r2SCAN predicts that a neutral germanium vacancy (VGe) (site 1 of 6) in SnGe11 (P-4m2, No. 115) (24-atom cell, Ge-rich) has a formation energy E_f of 2.83 eV.
AM05 gives a neutral tungsten vacancy (VW) in HfWRuC (P-6m2, No. 187) (32-atom cell, from the pure elements) (remark: doubtful: it includes the strain energy of another functional's geometry) a formation energy E_f of 4.11 eV.
r²SCAN+rVV10 predicts that a neutral cadmium interstitial (Cd(i)) in Cd7ZnS5Se3 (P3m1, No. 156) (48-atom cell, from the pure elements) has a formation energy E_f of 2.14 eV.
r²SCAN+D4 gives a neutral Be interstitial in SrBeSbH (P3m1) (72-atom cell, from the pure elements) a formation energy E_f of 3.76 eV.
HSE06 predicts that a neutral zirconium-on-nickel antisite defect (ZrNi) in ZrNi2Cu (I4/mmm, No. 139) (32-atom cell, from the pure elements) (remark: doubtful: it includes the strain energy of another functional's geometry) has a formation energy E_f of 2.45 eV.
rev-vdW-DF2 predicts that a neutral silicon vacancy (VSi) in HfWSi (Pnma, No. 62) (24-atom cell, from the pure elements) (remark: doubtful: it includes the strain energy of another functional's geometry) has a formation energy E_f of 3.70 eV.
r2SCAN predicts that a neutral tin vacancy (VSn) (next to 5 Sb and 1 Te) in Sn4Sb3Te (Cmmm, No. 65) (32-atom cell, from the pure elements) has a formation energy E_f of 0.86 eV.
r2SCAN gives a neutral rhodium vacancy (VRh) in La3Rh2In3 (P-1, No. 2) (32-atom cell, from the pure elements) a formation energy E_f of 1.58 eV.
r2SCAN predicts that a neutral Si vacancy (next to 1 Co, 3 Ni and 6 Si) in V2CoNi2Si4 (P3m1) (36-atom cell, from the pure elements) (remark: doubtful: it includes the strain energy of another functional's geometry) has a formation energy E_f of 2.08 eV.
HSE06 gives a neutral Ga vacancy (next to 4 Sb) in Ga3Al4P3Sb4 (Cm) (42-atom cell, from the pure elements) (remark: doubtful: it includes the strain energy of another functional's geometry) a formation energy E_f of 2.91 eV.
PBEsol predicts that a neutral iridium vacancy (VIr) (next to 10 Ir and 2 Nb) in NbIr8 (I4/mmm, No. 139) (27-atom cell, Nb-rich) has a formation energy E_f of 2.24 eV.
r2SCAN predicts that a neutral rhodium-on-antimony antisite defect (RhSb) (5-fold site) in La2YRh4Sb3 (P-4m2, No. 115) (30-atom cell, from the pure elements) has a formation energy E_f of 1.97 eV.
PBEsol gives a neutral In vacancy (site 5 of 5) in Sr3ScIn12 (P4/mmm) (32-atom cell, from the pure elements) a formation energy E_f of 0.98 eV.
r²SCAN+rVV10 predicts that neutral oxygen at an interstitial site (O(i)) in YRh3Cu2 (P6/mmm, No. 191) (36-atom cell, from the pure elements) (remark: doubtful: it includes the strain energy of another functional's geometry) has a formation energy E_f of -2.22 eV.
SevenNet-0 (machine-learned potential) gives a neutral sulfur vacancy (VS) (site 2 of 4) in KCr5S8 (C2/m, No. 12) (28-atom cell, from the pure elements) (remark: not the ground state) a formation energy E_f of 2.07 eV.
PBEsol predicts that a neutral zirconium-on-strontium antisite defect (ZrSr) in Sr2ZrAlO6 (Fm-3m, No. 225) (30-atom cell, from the pure elements) has a formation energy E_f of -3.63 eV.
vdW-DF-cx predicts that a neutral germanium-on-nickel antisite defect (GeNi) in SrNi2Ge (P63/mmc, No. 194) (32-atom cell, from the pure elements) (remark: doubtful: it includes the strain energy of another functional's geometry) has a formation energy E_f of 0.10 eV.
HSE06 gives neutral fluorine at an interstitial site (F(i)) in In3Al2N3As2 (Cm, No. 8) (30-atom cell, from the pure elements) (remark: doubtful: it includes the strain energy of another functional's geometry) a formation energy E_f of -2.48 eV.
r2SCAN predicts that neutral copper at an interstitial site (Cu(i)) in BaSr2CrF8 (P-1, No. 2) (36-atom cell, from the pure elements) has a formation energy E_f of 2.95 eV.
r2SCAN gives a neutral Mn vacancy in Mn2PdAu3 (Cmmm) (36-atom cell, from the pure elements) a formation energy E_f of 1.23 eV.
r²SCAN+SOC gives a neutral palladium vacancy (VPd) (site 1 of 5) in ZrPd14Sn (P4/mmm, No. 123) (32-atom cell, from the pure elements) (remark: doubtful: it includes the strain energy of another functional's geometry) a formation energy E_f of 1.58 eV.
HSE06 gives a neutral Al vacancy (site 2 of 4) in InGaAl4P6 (P3m1) (36-atom cell, from the pure elements) (remark: doubtful: it includes the strain energy of another functional's geometry) a formation energy E_f of 5.70 eV.
PBEsol gives a neutral silicon-on-platinum antisite defect (SiPt) in Nb2PtSi2 (P4/mbm, No. 127) (30-atom cell, from the pure elements) a formation energy E_f of 2.07 eV.
PBEsol predicts that a neutral silicon vacancy (VSi) (site 6 of 10) in SnSi5 (P1, No. 1) (36-atom cell, Sn-rich) (remark: doubtful) has a formation energy E_f of 1.62 eV.